{"compound": "ZnSb2", "space_group": "P21/c, No. 14", "system": "temperature: 300", "method": "Boltzmann equation in r2SCAN", "orientation-averaged phonon thermal conductivity at room temperature from r²SCAN Boltzmann transport calculations [W/m·K]": 6.73, "lowest principal lattice thermal conductivity at room temperature from the phonon Boltzmann equation with r2SCAN force constants [W/m·K]": 5.53, "max-to-min anisotropy ratio of the phonon thermal conductivity at room temperature from r²SCAN BTE calculations": 1.59, "mean phonon Γ/ω at room temperature (r2SCAN BTE) [%]": 0.92, "off-diagonal share of the lattice thermal conductivity at room temperature from r2SCAN Boltzmann transport [%]": 1.65}
{"compound": "Ta2Pb2O7", "space_group": "Cmc21, No. 36", "system": "temperature: 300", "method": "Boltzmann equation in r2SCAN", "orientation-averaged phonon thermal conductivity at room temperature from r²SCAN Boltzmann transport calculations [W/m·K]": 1.85, "lowest principal lattice thermal conductivity at room temperature from the phonon Boltzmann equation with r2SCAN force constants [W/m·K]": 1.30, "max-to-min anisotropy ratio of the phonon thermal conductivity at room temperature from r²SCAN BTE calculations": 2.19, "r2SCAN average phonon linewidth-to-frequency ratio at room temperature [%]": 4.7, "r2SCAN coherence fraction κC/(κP + κC) at room temperature [%]": 34}
{"compound": "Sn3InNaGe2", "space_group": "P21212, No. 18", "system": "temperature: 300", "method": "Boltzmann equation in r2SCAN", "orientation-averaged phonon thermal conductivity at room temperature from r²SCAN Boltzmann transport calculations [W/m·K]": 1.65, "lowest principal lattice thermal conductivity at room temperature from the phonon Boltzmann equation with r2SCAN force constants [W/m·K]": 1.39, "max-to-min anisotropy ratio of the phonon thermal conductivity at room temperature from r²SCAN BTE calculations": 1.38, "mean phonon Γ/ω at room temperature (r2SCAN BTE) [%]": 3.30, "off-diagonal share of the lattice thermal conductivity at room temperature from r2SCAN Boltzmann transport [%]": 7.09}
{"compound": "SnAl2O5", "space_group": "C2/c, No. 15", "system": "temperature: 300, grain: 20", "method": "Boltzmann equation in r2SCAN", "orientation-averaged phonon thermal conductivity at room temperature from r²SCAN Boltzmann transport calculations [W/m·K]": 12.87, "lowest principal lattice thermal conductivity at room temperature from the phonon Boltzmann equation with r2SCAN force constants [W/m·K]": 12.01, "max-to-min anisotropy ratio of the phonon thermal conductivity at room temperature from r²SCAN BTE calculations": 1.19, "mean phonon Γ/ω at room temperature (r2SCAN BTE) [%]": 1.29, "off-diagonal share of the lattice thermal conductivity at room temperature from r2SCAN Boltzmann transport [%]": 4.13, "isotropically averaged lattice contribution to the thermal conductivity for a crystallite size of 20 nm at room temperature (DFT, r2SCAN) [W/m·K]": 4.7}
{"compound": "Cd7Sr6K2Ge39", "space_group": "R3, No. 146", "system": "temperature: 300", "method": "Boltzmann equation in r2SCAN+rVV10", "orientation-averaged phonon thermal conductivity at room temperature from r²SCAN Boltzmann transport calculations [W/m·K]": 0.44, "lowest principal lattice thermal conductivity at room temperature from the phonon Boltzmann equation with r2SCAN force constants [W/m·K]": 0.44, "max-to-min anisotropy ratio of the phonon thermal conductivity at room temperature from r²SCAN BTE calculations": 1.02, "mean fractional phonon linewidth ⟨Γ/ω⟩ at room temperature from vdW-corrected r²SCAN [%]": 3.5, "wave-like tunneling fraction of the lattice thermal conductivity at room temperature from r2SCAN with van der Waals corrections [%]": 53}
{"compound": "Al2Nb6O11", "space_group": "P-3m1", "system": "temperature: 300, grain: 50", "method": "Boltzmann equation in r2SCAN", "orientation-averaged phonon thermal conductivity at room temperature from r²SCAN Boltzmann transport calculations [W/m·K]": 25.57, "lowest principal lattice thermal conductivity at room temperature from the phonon Boltzmann equation with r2SCAN force constants [W/m·K]": 17.78, "max-to-min anisotropy ratio of the phonon thermal conductivity at room temperature from r²SCAN BTE calculations": 1.66, "mean phonon Γ/ω at room temperature (r2SCAN BTE) [%]": 0.78, "off-diagonal share of the lattice thermal conductivity at room temperature from r2SCAN Boltzmann transport [%]": 1.04, "isotropically averaged lattice contribution to the thermal conductivity for a crystallite size of 50 nm at room temperature (DFT, r2SCAN) [W/m·K]": 7.5}
{"compound": "BeB2O4", "space_group": "R-3, No. 148", "system": "temperature: 300, grain: 1000", "method": "Boltzmann equation in r2SCAN", "orientation-averaged phonon thermal conductivity at room temperature from r²SCAN Boltzmann transport calculations [W/m·K]": 97.06, "lowest principal lattice thermal conductivity at room temperature from the phonon Boltzmann equation with r2SCAN force constants [W/m·K]": 80.95, "max-to-min anisotropy ratio of the phonon thermal conductivity at room temperature from r²SCAN BTE calculations": 1.60, "mean phonon Γ/ω at room temperature (r2SCAN BTE) [%]": 0.22, "off-diagonal share of the lattice thermal conductivity at room temperature from r2SCAN Boltzmann transport [%]": 1.14, "isotropically averaged lattice contribution to the thermal conductivity at room temperature for a crystallite size of 1000 nm (Boltzmann equation, r2SCAN functional) [W/m·K]": 70.72}
{"compound": "Sn4AlGaK2", "space_group": "P21, No. 4", "system": "temperature: 300", "method": "Boltzmann equation in r2SCAN", "orientation-averaged phonon thermal conductivity at room temperature from r²SCAN Boltzmann transport calculations [W/m·K]": 1.23, "lowest principal lattice thermal conductivity at room temperature from the phonon Boltzmann equation with r2SCAN force constants [W/m·K]": 1.06, "max-to-min anisotropy ratio of the phonon thermal conductivity at room temperature from r²SCAN BTE calculations": 1.26, "mean phonon Γ/ω at room temperature (r2SCAN BTE) [%]": 2.58, "off-diagonal share of the lattice thermal conductivity at room temperature from r2SCAN Boltzmann transport [%]": 10.50}